When a (100)-oriented orthorhombic magnesium silicon nitride surface (10.6 Å slab) is calculated with PW91 (remark: doubtful: it includes the strain energy of another functional's geometry), the surface energy per unit area is 1.87 J/m^2.

When the (110) surface of Pb2Sn4Se3Te3 in P2/m (7.6 Å film) is calculated with r2SCAN (remark: doubtful: it includes the strain energy of another functional's geometry), the surface energy per unit area is 0.27 J/m^2.

When a (001)-oriented alpha-iron surface (5.7 Å slab) is calculated with PBEsol (remark: doubtful: it includes the strain energy of another functional's geometry), the surface energy per unit area is 3.06 J/m^2. In experiments on Fe (δ, Im-3m), the mean surface energy is 1.91 J/m² (at melting point, in argon, zero creep).

We ran Vashishta (force field) on the (110) surface of silicon dioxide (SiO$_2$) in I-4, tetragonal (6.3 Å slab) and found that its surface energy per unit area is 0.26 J/m^2. As measured, SiO2 (amorphous) has a mean surface energy of 0.26 J/m² (296 K, total surface energy, anhydrous, heat of solution).

We ran revPBE on the (101) surface of bismuth oxyselenide (Bi$_2$O$_2$Se) in I4/mmm, tetragonal (11.2 Å slab) (remark: doubtful: it includes the strain energy of another functional's geometry) and found that its surface energy per unit area is 0.21 J/m^2.

When a (11-20)-oriented BiSb$_3$ surface in R3m, rhombohedral (8.8 Å slab) is calculated with PET-MAD-S 1.6 (machine-learned potential), the surface energy per unit area is 0.41 J/m^2.

We ran PBE+D3(BJ) on the (11-20) surface of Ga3Al2As3Sb2 in R3m (4.1 Å film) (remark: doubtful: it includes the strain energy of another functional's geometry) and found that its surface energy per unit area is 0.65 J/m^2.

We ran LDA on a (11-20)-oriented ordered AlP$_{0.8}$As$_{0.2}$ surface in R3m, rhombohedral (5.8 Å slab) and found that its surface energy per unit area is 1.09 J/m^2.

When a (001)-oriented rock-salt indium(III) nitride surface (7.0 Å slab) is calculated with WC (remark: doubtful: it includes the strain energy of another functional's geometry), the surface energy per unit area is 0.93 J/m^2.

When the (11-20) surface of NbS in P-6m2 (6.5 Å film) is calculated with MS2 (remark: doubtful: it includes the strain energy of another functional's geometry), the surface energy per unit area is 1.33 J/m^2.

When the (101) surface of L10 PdZn in P4/mmm (8.9 Å film) is calculated with LDA (remark: doubtful: it includes the strain energy of another functional's geometry), the surface energy per unit area is 1.57 J/m^2.

When the (110) surface of NbC in F-43m (10.2 Å film) is calculated with PET-OMat-S (machine-learned potential), the surface energy per unit area is 1.79 J/m^2. As measured, NbC (Fm-3m) has a mean surface energy of 2.35 J/m².

When the (010) surface of C54 TiSi2 in Fddd (12.3 Å film) is calculated with MACE-MPA-0 (machine-learned potential), the surface energy per unit area is 2.00 J/m^2.

When a (10-10)-oriented chromium gallium carbide MAX phase surface (7.4 Å slab) is calculated with PBEsol, the surface energy per unit area is 2.87 J/m^2.

We ran LDA on a (0001)-oriented hexagonal close-packed elemental silver surface (7.1 Å slab) (remark: doubtful: it includes the strain energy of another functional's geometry) and found that its surface energy per unit area is 1.20 J/m^2. As measured, Ag (Fm-3m) has a mean surface energy of 1.14 J/m² (crystal-vapour).

We ran PBE on a (11-20)-oriented ordered W$_{0.5}$Mo$_{0.5}$B$_2$ surface in R3m, rhombohedral (4.5 Å slab) (remark: doubtful: it includes the strain energy of another functional's geometry) and found that its surface energy per unit area is 3.00 J/m^2.